monoclinic K1 Se4 Sn1 V1 (No. 6)
functional: r2SCAN+rVV10
avg. Bader charge (K): 0.82 e
avg. Bader charge (Sn): 1.37 e
avg. Bader charge (V): 1.45 e
avg. Bader charge (Se): -0.91 e

monoclinic Hf1 La1 N3 Nb1 (No. 11)
functional: r²SCAN
avg. Bader charge (La): 1.66 e
avg. Bader charge (Hf): 2.16 e
avg. Bader charge (Nb): 1.56 e
avg. Bader charge (N): -1.79 e

SrCuBr3 (Pna21)
functional: r2SCAN+rVV10
avg. Bader charge (Sr): 1.60 e
avg. Bader charge (Cu): 0.49 e
avg. Bader charge (Br): -0.70 e

tetragonal Ga2 Ir1 Ru1 Sr1 (No. 119)
functional: r²SCAN
avg. Bader charge (Sr): 1.41 e
avg. Bader charge (Ru): -0.53 e
avg. Bader charge (Ir): -1.09 e
avg. Bader charge (Ga): 0.10 e

Rh2SiBi (Pmc21)
functional: r²SCAN
avg. Bader charge (Rh): -0.68 e
avg. Bader charge (Si): 0.87 e
avg. Bader charge (Bi): 0.49 e

Pt3Cu5 (Cmmm)
functional: r²SCAN
avg. Bader charge (Pt): -0.51 e
avg. Bader charge (Cu): 0.31 e

orthorhombic Ir2 Mg1 O6 Pd1 (No. 65)
functional: r²SCAN
avg. Bader charge (Mg): 1.77 e
avg. Bader charge (Pd): 0.98 e
avg. Bader charge (Ir): 1.76 e
avg. Bader charge (O): -1.05 e

tetragonal Au1 Cu1 Zr2 (No. 99)
functional: r²SCAN
avg. Bader charge (Cu): -0.55 e
avg. Bader charge (Au): -1.22 e

monoclinic C1 Nb6 P2 (No. 12)
functional: r²SCAN
avg. Bader charge (Nb): 0.84 e
avg. Bader charge (C): -1.86 e
avg. Bader charge (P): -1.59 e

monoclinic Cu1 In1 S3 Sr1 (No. 11)
functional: r²SCAN
avg. Bader charge (Sr): 1.54 e
avg. Bader charge (Cu): 0.39 e
avg. Bader charge (In): 1.45 e
avg. Bader charge (S): -1.13 e

tetragonal Hf1 N3 Y2 (No. 139)
functional: r²SCAN
avg. Bader charge (Y): 1.88 e
avg. Bader charge (Hf): 2.17 e
avg. Bader charge (N): -1.97 e

cubic Fr2 I6 Mo1 (No. 225)
functional: r2SCAN+U+rVV10
avg. Bader charge (Fr): 0.83 e
avg. Bader charge (Mo): 1.24 e
avg. Bader charge (I): -0.48 e